Calculated properties

| Compound | Space group | Case | Method | Remark | Result |
|---|---|---|---|---|---|
| a-InGaZnO (In:Ga:Zn = 1:3:6) | - | O atom (of a hydroxyl; neighbours Ga at 1.96 Å (which has 5 O), Zn at 2.00 Å (4 O); H at 0.976 Å; 0.98 Å from the defect) at interstitial H (charge +1; as a hydroxyl; nearest metals Ga at 2.4 Å, Zn at 2.6 Å, Zn at 2.6 Å, Ga at 2.8 Å and Zn at 3.1 Å) | r²SCAN | not checked against measurements; a learned potential made the glass; without the cell's charged background, about 0.2 eV higher per unit of positive charge; with the core hole its sign may differ | initial-state O 1s binding-energy shift (relative to its element's mean in the defect-free film) 0.53 eV; initial-state O 1s binding-energy shift (relative to the same atom without the defect) 0.73 eV |
| subsurface interstitial H under the ferromagnetic Ni(100) surface | - | 1.8 H atoms/nm², most stable site up to 2.15 Å deep | r2SCAN+rVV10 on rescaled rev-vdW-DF2 geometries | the same calculation in rev-vdW-DF2 missed its lab check on pure metals | absorption energy (H taken from gaseous ½ H2, negative if exothermic) 0.25 eV; energy relative to H on the surface 0.85 eV |
| the reaction HCOOH* → COOH* + H* on Rh(211) precovered with 1.7 (MeCp) per nm² | - | 1.78 nm² cell | rev-vdW-DF2 | this method missed its lab check on clean surfaces' barriers; the layer has a lower arrangement that the search missed; any barrier to entering the layer is left out; no saddle, as the path falls straight to the products | energy of the proposed path's top relative to the gas-phase reactant -0.95 eV |
| CF3CHO on N-precovered Ir(111) (3.9 N/nm²) | - | lateral cell area: 1.03 nm² | optB88-vdW//rev-vdW-DF2 | the same calculation in rev-vdW-DF2 missed its lab check on clean surfaces | adsorption energy (negative if bound) -0.80 eV; change in adsorption energy from the clean surface (positive if weaker) 0.35 eV |
| low-density amorphous InGaZnO4 (5.24 g/cm³) | - | O atom (neighbours Ga at 1.87 Å (which has 4 O), Ga at 1.87 Å (4 O), In at 2.20 Å (3 O); 3.92 Å from the defect) at an O vacancy holding one H (charge 0; as H on metal; the missing O was bonded to 1 In and 2 Zn; nearest metals Zn at 1.6 Å, Zn at 2.0 Å, In at 2.1 Å, Zn at 3.8 Å and In at 4.0 Å) | HSE06 on r2SCAN geometries | not checked against measurements; a learned potential made the glass; it may ionize in a larger cell; this form is never the stable one in HSE06 | isotropic ¹⁷O hyperfine coupling -120 MHz; principal ¹⁷O hyperfine value (smallest in size) -112 MHz; principal ¹⁷O hyperfine value (middle in size) -112 MHz; principal ¹⁷O hyperfine value (largest in size) -137 MHz |
| α-aluminum(III) oxide | R-3c, No. 167 | Zn substitutional on Al neighboring the H interstitial, +2 charge state, S = 1, near-C1 symmetry | HSE | - | net spin on all the Al atoms -0.04 electrons; net spin on all the H atoms 0.00 electrons; net spin on all the O atoms 2.04 electrons; net spin on all the Zn atoms 0.00 electrons |
| beta-gallium sesquioxide | C2/m, No. 12 | Cd substitutional on Ga, 1×10²⁰ defects per cm³ on octahedral gallium sites, each of charge -1, ignoring scattering by free electrons and holes | r2SCAN + T-matrix and Boltzmann transport | this method missed its lab check on dopants that give free carriers; the defect's scattering is probably a little low; the longest shear waves are probably too slow | mean phonon-defect scattering rate (1 THz) 0.27 ns⁻¹ |
| C on Si's site near the interface of nitrided SiO2 on 4H-SiC(11-20) | - | 3.7 Å into the 4H-SiC from interface 1, at a site bonded to 4 C | HSE | one site in one model | net spin moment (charge state 0) 0.00 μB; length of the C atom's shortest bond, to C (charge state 0) 1.651 Å; intrinsic atomic orbital (IAO) charge of the C atom (charge state 0) 0.09 e |
| amorphous indium gallium oxide with an atomic In:Ga ratio of 2:1 | - | O atom (bonded to 3 In and 1 Ga at 1.96 to 2.29 Å), defect-free quenched configuration #3 | r2SCAN with semicore states | such values missed their lab check; a learned potential made the glass | quadrupole coupling C_Q of ¹⁷O -2.49 MHz |
| gas-phase DEA reaction SiCl3(OAc) + e⁻ → SiCl2(OAc) + Cl⁻ | - | - | CCSD(T)//ωB97X-D3(BJ) | not checked against measurements | thermochemical threshold energy at 0 K 1.26 eV |
| gas-phase abstraction reaction of O atoms with Ga(C2H5)3 to give Ga(C2H4)(C2H5)2 and OH | - | - | PW6B95-D3(BJ)//ωB97X-D3(BJ) | the same calculation in ωB97M-V missed its lab check on activation energies; the saddle lies below the separated products | activation enthalpy at 298 K (from separated reactants, triplet path) -116.0 kJ/mol |
| elementary step AlClF* + * → AlCl* + F* on Ni2Al3(10-11) with Al termination | - | - | rev-vdW-DF2 | this method missed its lab check | activation barrier from the adsorbed reactant 0.34 eV |
| C | Fd-3m | Mg on C's site next to Sn on C's site, charge +2, spin 1, about C3v symmetry, nucleus: C with 4 C at 1.50 to 1.55 Å, 1.5 Å from the atom with the most spin, mean of 3 alike | r2SCAN on HSE06 geometries | probably depends on the cell's size | net spin on the atom (in its Voronoi cell) 0.004 electrons |
| yttrium and tantalum co-doped Hf0.5Zr0.5O2, antipolar orthorhombic phase (Pbca), at 6.25% and 6.25% of cation sites, respectively | - | lattice-matched to the polar phase's (001) plane under 0% biaxial strain, own minimum-energy orientation, cation disorder from a single Hf14Zr14Y2Ta2O64 SQS | r2SCAN+rVV10 | - | effective coordination number of Y 6.8; mean bond length of Y 2.260 Å; effective coordination number of Hf 6.8; mean bond length of Hf 2.135 Å; effective coordination number of Zr 6.8; mean bond length of Zr 2.147 Å |
| F/a-HfO2 at 6.7 F atoms nm⁻² | - | surface Hf atom (bonded to 3 O, 3 F and H, and to C and Zn of the adsorbate; 2.6 Å below the adsorbate-free surface's top heavy atom) beside intact adsorbed ZnEt2, surface coverage 0.84 nm⁻² | HSE06 ΔSCF on r2SCAN+rVV10 geometries | its lab check passed, but had no case like this; one small patch, and a learned potential made the glass; the surface is metastable, as it has a lower form; a bond of the surface opens; less sure for a transition metal in a compound | core-level Hf 4f7/2 binding-energy shift (relative to the substrate's own line) 0.60 eV |
| the reaction Mo((CH3)3CN)2Cl2* → Mo(CH3C(CH2)(CH3)N)((CH3)3CN)Cl2* + H* on Mo(110) precovered with 5.7 CH3 per nm² | - | 1.75 nm² cell | rev-vdW-DF2 | this method missed its lab check on clean surfaces' barriers | energy of the transition state relative to the gas-phase reactant -1.58 eV; energy of the transition state less that on the clean surface, both relative to the gas 3.25 eV |